Within r2SCAN meta-GGA, the UCs2O4 (001) surface (I4/mmm) is found to have a specific surface energy of 0.10 J/m2.

The (10-10) surface of Ni2Si3 (P63/mmc) (no spin) was studied in r2SCAN meta-GGA, where its specific surface energy equals 1.60 J/m2.

Within r2SCAN meta-GGA, the C14 Co3Mo2Si (11-20) surface is found to have a specific surface energy of 2.67 J/m2.

the FeKF4 (100) surface (Cmcm) was studied in r²SCAN+U, where its specific surface energy equals 0.39 J/m2.

Within r2SCAN meta-GGA, the V3AsTe3 (12-30) surface (P63/m) (remark: may be polar) is found to have a specific surface energy of 0.67 J/m2.

Within r2SCAN meta-GGA, the (20-21) surface of VAl5 (P6322) is found to have a specific surface energy of 1.46 J/m2.

the Bi3SbSe6 (0001) surface (R3m) was studied in r²SCAN+rVV10, where its specific surface energy equals 0.15 J/m2.

Within r2SCAN meta-GGA, the BeNi3Ti2 (11-21) surface (P63/mmc) is found to have a specific surface energy of 2.53 J/m2.

the Ir4CrV3 (110) surface (Cmmm) was studied in r2SCAN meta-GGA, where its specific surface energy equals 2.83 J/m2.

Within r²SCAN+rVV10, the AlLiTe2 (101) surface (I-42d) is found to have a specific surface energy of 0.50 J/m2.

the Zn3Dy5 (211) surface (I4/mcm) was studied in r2SCAN meta-GGA, where its specific surface energy equals 1.18 J/m2.

the Mo3InSe3 (10-10) surface (P63/m) was studied in r2SCAN meta-GGA, where its specific surface energy equals 0.11 J/m2.

Within r²SCAN+rVV10, the W2Sc5C7 (010) surface (Cmmm) is found to have a specific surface energy of 2.17 J/m2.

Within r2SCAN meta-GGA, the PtNiLa3 (101) surface (P21/m) is found to have a specific surface energy of 0.77 J/m2.

The (111) surface of Ca2Cu3O5 (Cmmm) was studied in r²SCAN+rVV10 (remark: may be polar), where its specific surface energy equals 1.30 J/m2.

the Nb3Sb2Te5 (211) surface (P42/mnm) was studied in r2SCAN meta-GGA, where its specific surface energy equals 0.84 J/m2.

the MoV3O6 (11-20) surface (R3) was studied in r2SCAN meta-GGA, where its specific surface energy equals 1.60 J/m2.

The (310) surface of Ba2Ir3O9 (I23) was studied in r2SCAN meta-GGA, where its specific surface energy equals 1.13 J/m2.

Within r²SCAN+rVV10, the (211) surface of antiperovskite Ca3SnO (Pm-3m) is found to have a specific surface energy of 1.12 J/m2.

The (111) surface of HfNi4P2 (P42/mnm) (no spin) was studied in r2SCAN meta-GGA, where its specific surface energy equals 2.06 J/m2.

Within DFT (PBEsol), the V5Si3 (111) surface (I4/mcm) is found to have a specific surface energy of 2.74 J/m2.

Within r2SCAN meta-GGA, the (210) surface of SnSi23 (Pm-3n) is found to have a specific surface energy of 1.02 J/m2.

the MoNbB (130) surface (Cmcm) was studied in r2SCAN meta-GGA, where its specific surface energy equals 3.50 J/m2.

Within r²SCAN+rVV10, the CuBi2KS4 (130) surface (Cmc21) is found to have a specific surface energy of 0.39 J/m2.

Within r²SCAN+rVV10, the (10-1) surface of Dy12Ge5S28 (P1) is found to have a specific surface energy of 0.76 J/m2.

The (100) surface of FeTaTe3 (P21/m) was studied in r²SCAN+rVV10, where its specific surface energy equals 0.18 J/m2.

Within r2SCAN meta-GGA, the Al6Fe5 (123) surface (Immm) is found to have a specific surface energy of 1.68 J/m2.

Within r2SCAN meta-GGA, the (110) surface of AlTi8Nb8Sb7O48 (P1) is found to have a specific surface energy of 0.87 J/m2.

Within r2SCAN meta-GGA, the Ta2Sc2C3 (0001) surface (R-3m) is found to have a specific surface energy of 1.18 J/m2.

The (001) surface of Lu2IrIn (P4/mmm) was studied in r2SCAN meta-GGA, where its specific surface energy equals 1.23 J/m2.

Within r2SCAN meta-GGA, the Nb2MgO6 (310) surface (Pbcn) is found to have a specific surface energy of 1.20 J/m2.

The (111) surface of ZrNb7Ga24 (P4/mmm) was studied in r2SCAN meta-GGA, where its specific surface energy equals 1.39 J/m2.